Computed values

Task: estimate the rSCAN result for cubic ScLiZnAl intermetallic in F4̄3m.
Answer: cell volume per atom 16.0 Å3/atom

Task: estimate the r2SCAN+D3(BJ) result for monoclinic titanium tin platinum selenide Ti₂SnPtSe₈ in P2/m.
Answer: density of electronic states g(E) within roughly 0.4 eV on either side of the Fermi level 0.264 states/eV per atom and highest Γ-point phonon frequency of the simulation cell 298.2 cm^-1

Q: What does hybrid DFT (HSE06) give for orthorhombic ordered Mg₀.₅Zn₀.₅S₀.₂₅Te₀.₇₅ in Pmm2?
A: The enthalpy of formation is -0.89 eV per atom.

Q: What does r2SCAN+SOC give for Ba2SrCa in Cmm2?
A: The enthalpy of formation is 0.03 eV per atom.

Q: What does DFT-PBEsol give for cubic Au₃Cu intermetallic in Pm3̄m (-3% [111] uniaxial strain) (remark: doubtful)?
A: The density of electronic states g(E) within roughly 0.2 eV on either side of the Fermi level is 0.289 states/eV per atom, the mean carrier speed at the Fermi energy is 8.803 10⁵ m/s and the energy relative to the unstrained structure is 3.789 meV/atom.

Q: What does DFT-PBEsol give for tetragonal Mo₂RuNi intermetallic in P4/mmm?
A: The elastic stiffness c13 is 212.3 GPa, the elastic stiffness c33 is 438.7 GPa, the elastic stiffness c44 is 172.6 GPa, the unscreened plasma energy averaged over polarisation directions is 6.446 eV, the unscreened plasma energy in the basal plane is 6.395 eV and the unscreened plasma frequency along c is 6.546 eV.

Q: What does hybrid DFT (HSE06) give for PbGe2Te3 in Cm?
A: The calculated E_gap is 0.89 eV.

Q: What does DFT-PBEsol give for tetragonal Ag₅Cu₃ intermetallic in P4/mmm?
A: The lowest ω_opt(Γ) (< 0 if imaginary) is 52.72 cm^-1.